{"formula": "rhombohedral W2GaC", "sg": "#160", "xc": "PET-OMAD-S (machine-learned potential)", "atomic volume [A^3/atom]": 12.9}
{"formula": "hexagonal Zr3InN2", "sg": "#194", "case": "at a pressure of 4 GPa", "xc": "DFT (PBEsol)", "atomic volume [A^3/atom]": 14.9}
{"formula": "C2H8Cl2N4Te2Zn", "sg": "P-1", "xc": "rVV10", "atomic volume [A^3/atom]": 15.7}
{"formula": "trigonal Ca2ZnO3", "sg": "#164", "xc": "SevenNet-0+D3(BJ) (machine-learned potential)", "atomic volume [A^3/atom]": 12.3}